First-principles data

We ran r2SCAN+rVV10 on BaAu₂O₄ (space group I4₁/a) and found that its net moment is 0.00 μB per atom.

We ran r2SCAN on LiMnF₃ (space group P1̄) and found that its net moment is 0.50 μB per atom.

We ran r2SCAN on ThNi₄Zn (space group F4̄3m) and found that its net moment is 0.00 μB per atom.

When LiLu₂SbO₆ (space group P2₁/c) is calculated with HSE06, the net moment is 0.00 μB per atom.

We ran r2SCAN on Pb₂(PO₄)I (space group P1̄) and found that its net moment is 0.00 μB per atom.

We ran r2SCAN on Ca₂GdSiBr₃ (space group P4/mmm) (remark: the magnetic order is undecided) and found that its net moment is 1.00 μB per atom.

When U₇Pb₂B₁₀ (space group P3̄m1) is calculated with PBE, the net moment is 0.10 μB per atom.

We ran r2SCAN on ScUO₄ (space group P2/c) and found that its net moment is 0.00 μB per atom.

When Bi₃Ga₂Te₃Br₉ (space group Cm) is calculated with r2SCAN+D4, the net moment is 0.00 μB per atom.

We ran r2SCAN on Cu5ScS4 (space group Pm) and found that its net moment is 0.00 μB per atom.

We ran r2SCAN+U on Be2MnO3 (space group Cmc21) and found that its net moment is 0.00 μB per atom.

We ran PBE on CuFeF₅ (space group P1̄) and found that its net moment is 0.00 μB per atom.